Simulation summary

With r2SCAN+rVV10, we obtain for the Th (111) (Fm-3m)/AlGaN2 (010) (Pmc2_1) [wurtzite (10-10)] interface a shortest distance across of 2.59 Å and an interface dipole of -0.313 eV.
With r2SCAN+rVV10, we obtain for P63/mmc Ti2AlC(0001) on I-42d CuBSe2(101) a shortest distance across of 2.48 Å and an interface dipole of 0.658 eV.
Calculations on the TiRu (110) (Pm-3m)/BaSnO3 (100) (Pm-3m) interface with r2SCAN+rVV10 yield a shortest distance across of 1.93 Å and an interface dipole of 0.491 eV.
With r2SCAN+rVV10, we obtain for I4/mmm Pt2Si(100) on Fm-3m MgO(100) a shortest distance across of 1.74 Å and an interface dipole of 1.71 eV.